Computed values

Formula; System; Method; Remark; Result
oxidative addition reaction Ru(CO)3 + CH3OH → RuH(CH3O)(CO)3 in the gas phase; -; ωB97M-V//ωB97X-D3(BJ); this method missed its lab check on transition metals' reaction enthalpies; "molar reaction enthalpy Δ_rH at T = 298 K -127.9 kJ/mol; ΔG_r at 1 bar and 100 °C -65.9 kJ/mol; ΔG_r at 1 bar and 200 °C -48.8 kJ/mol; ΔG_r at 1 bar and 300 °C -31.7 kJ/mol; ΔG_r at 1 bar and 400 °C -14.8 kJ/mol"
amorphous SiBCN with 8% H (modelled as Si28B24N54C8H10); reaction B-C + H2 → B-H + H-C of one molecule with one B-C bond, at one 1.55 Å bond picked as typical, with the attacked B bonded to 2 N and 1 C, and the leaving C to 2 B and 2 Si at angles of 99°, 111° and 118° to the bond; r²SCAN on r²SCAN+rVV10 geometries; "barely checked against measurements; the glass is a bond-switching model; other bonds change too; this glass's gap and easiest reactions may be those of defects; probably about 0.2 eV too low, to judge by coupled cluster on molecules"; "E_TS (vs. free gas + empty glass) 2.16 eV; barrier height from the molecule's lowest-energy configuration adjacent to the bond 2.17 eV"
Cu2O(100) with bridging OH at an areal density of 5.6/nm², standing in for copper's native oxide; "reaction O-H* + Hf(NMe2)4 → O-Hf(NMe2)3* + HNMe2 (Hf(NMe2)4 = tetrakis(dimethylamido)hafnium) at a full inhibitor layer of acetylacetone (enol) (bound by Hacac + OH* → C5H7O2* + H2O; 2.8 per nm²), surface cell area 1.43 nm², p = 10 Pa"; transition-state theory on optB88-vdW//r²SCAN+rVV10; "not checked against measurements; with estimated vibrations"; "common logarithm of the net per-site reaction rate in s⁻¹ at 150 °C, competition from other reactions ignored -25.7; common logarithm of the net per-site reaction rate in s⁻¹ at 250 °C, competition from other reactions ignored -21.8; common logarithm of the net per-site reaction rate in s⁻¹ at 350 °C, competition from other reactions ignored -19.2"
wurtzite zinc(II) oxide; N-vacancy pair (N_O–V_O), charge +2, spin 1/2, about Cs symmetry, nucleus: Zn with 1 N at 1.94 Å and 3 O at 1.98 Å, 1.94 Å from the atom with the most spin; r²SCAN on HSE06 geometries; the isotropic part lacks core polarization; "isotropic hyperfine coupling constant of ⁶⁷Zn -22.9 MHz; Zn-67 anisotropic HFCC A_dip (A∥ = A_iso + 2A_dip) -2.78 MHz"